Calculated properties

[r²SCAN] tantalum nitride (space group I4_1md), (110) in-plane biaxial strain of -1.5%: lattice parameter a = 2.891 Å, cell parameter along the c axis = 10.09 Å, volumetric mass density = 15.36 g cm⁻³, average nearest-neighbor distance ⟨dNN⟩ = 2.182 Å, distance from tantalum to the closest atom in its first coordination shell = 2.182 Å, largest Ta–ligand distance in the first coordination shell = 2.229 Å [experiment: unstrained TaN (phase not stated): density 13800 kg/m³]